Computed values

AlN (No. 225) / DFT (PBEsol) / lattice constant a: 4.049 Å; vs measured: a = 4.045 Å (rock-salt (B1), X-ray powder diffraction)
PdTiGe(10$\bar{1}$0) slab (No. 189), 3.8 Å film / DFT (PBE) (remark: doubtful: it includes the strain energy of another functional's geometry) / surface energy: 1.58 J/m2
HgMg4Te5 (I-4) / HSE06@PBE / calculated smallest direct gap: 2.421 eV
AgAl3 (C2/m), Cd substituting for Ag, 1 in 9 / DFT (PBEsol) (remark: doubtful) / density of states within about 0.4 eV of the Fermi level: 0.320 states/eV per atom
antifluorite Li$_{2}$Se(1 1 0) slab, 17.0 Å film / HSE06@PBE / ionization energy: 5.81 eV
BN (No. 187) / rev-vdW-DF2 (remark: doubtful) / hole mass (harmonic mean over directions): 0.932 m_e
rock-salt ZnO(1 1 0) slab, 7.7 Å film / PBE+D3 (remark: doubtful: it includes the strain energy of another functional's geometry) / surface energy: 1.83 J/m2
InScY$_{2}$F$_{12}$ (No. 121) / SevenNet-l3i5+D3(BJ) (machine-learned potential) / highest zone-centre vibration of the computed cell: 664.8 cm⁻¹
rock-salt BaTe (No. 225), neutral missing Te atom (V$_\text{Te}$), 32-atom cell / DFT (LDA) / mean outward shift of the defect site's first shell of neighbours: 0.049 Å / largest shift of a host atom: 0.049 Å
Al$_{3}$In$_{2}$As$_{4}$Sb(11$\bar{2}$0) slab (No. 160), 6.3 Å film / DFT (PBEsol) / ionization energy: 5.15 eV
Co3RuSi8 (Pm-3m) / DFT (r2SCAN) / density of states within about 0.4 eV of the Fermi level: 0.383 states/eV per atom
ordered GaTe$_{0.5}$Se$_{0.5}$ (No. 186), sheet, 3 layers / PBE+D3(BJ) / mean electron effective mass: 0.14 m_e
ordered In$_{0.8}$Ga$_{0.2}$Sb(11$\bar{2}$0) slab (No. 160), 9.3 Å film / DFT (PBE) / ionization energy: 4.58 eV
Ge3SnSi2N8 (Pm) / r2SCAN0 / calculated band gap: 4.75 eV
ordered Zr$_{0.75}$Ti$_{0.25}$N (No. 221), W replacing Ti (W$_\text{Ti}$), 1 in 4 / DFT (PBE) (remark: doubtful) / substitution energy: 3.53 eV
TiMoS4 (P-6m2), Bi substituting for S (next to 3 Ti), 1 in 16 / PBE+D3(BJ) / substitution energy: 1.65 eV
LiNbO3-type TiZnO$_{3}$(11$\bar{2}$0) slab, 10.3 Å film / rigid-ion Morse (force field) / surface energy: 1.80 J/m2
1T-PtSe$_{2}$, neutral missing Se atom (V$_\text{Se}$), under +1.6% of biaxial strain in the (0001) plane, 27-atom cell, Pt-rich / PET-MAD-S 1.6 (machine-learned potential) (remark: doubtful: it includes the strain energy of another functional's geometry) / formation energy: 1.43 eV
Ti$_{2}$ZrHfO$_{8}$ (No. 6) / DFT (PBE) (remark: doubtful: it includes the strain energy of another functional's geometry) / energy of mixing from HfTiO4 and ZrTiO4 in the P21/m structure: -0.114 meV/atom
zinc-blende BeSe (F-43m), neutral H interstitial, 54-atom cell / revPBE+D3(BJ) (remark: doubtful: the moment doesn't fit the electron count, so bands are partly filled on this k-mesh) / net spin moment of the cell: 0.752 μB / largest spin moment on one atom: 0.184 μB
InSb, neutral missing Sb atom (V$_\text{Sb}$), 32-atom cell, Sb-rich / MACE-MPA-0+D3(BJ) (machine-learned potential) / formation energy: 1.35 eV
Pb2Ge2SSe2Te, sheet / DFT (r2SCAN) (remark: doubtful) / ionization energy: 4.53 eV
MoO$_{3}$ (No. 63) / PET-OMAD-S (machine-learned potential) / bulk modulus: 110 GPa
Mn$_{2}$Na$_{2}$AsSb (No. 99), Ge replacing Sb (Ge$_\text{Sb}$), 1 in 4 / PET-OMat-S (machine-learned potential) (remark: not the ground state) / substitution energy: 0.02 eV
MoWGeSi$_{3}$(0 1 0) slab (No. 38), 9.1 Å film / DFT (PBEsol) / surface energy: 2.31 J/m2
ZnCd$_{2}$S$_{3}$ (No. 44), neutral missing Cd atom (V$_\text{Cd}$), 30-atom cell, from the pure elements / r2SCAN+D4 (remark: doubtful: it includes the strain energy of another functional's geometry) / formation energy: 4.58 eV
GaTlTe$_{2}$(1 0 0) slab (No. 140), 12.5 Å film / HSE06@PBE / electron affinity: 4.55 eV
Ga$_{2}$Ni$_{3}$Sb$_{2}$(0 0 1) slab (No. 12), 15.4 Å film / MACE-MPA-0 (machine-learned potential) / surface energy: 0.65 J/m2
ordered Sc$_{0.6}$In$_{0.4}$N(1 0 0) slab (No. 12), 14.0 Å film / PET-OMat-S (machine-learned potential) / surface energy: 2.11 J/m2
SnSSe (P2/m) / MACE-MPA-0+D3(BJ) (machine-learned potential) / volume: 23.8 Å³/atom
GeAsSe, neutral missing Se atom (V$_\text{Se}$) in a sheet, 24-atom cell, from the pure elements / DFT (PBEsol) / formation energy: 1.31 eV
W2Mo2S5Se3 (Cm), sheet, 1 layer / HSE06@PBE (remark: doubtful) / electron affinity: 3.31 eV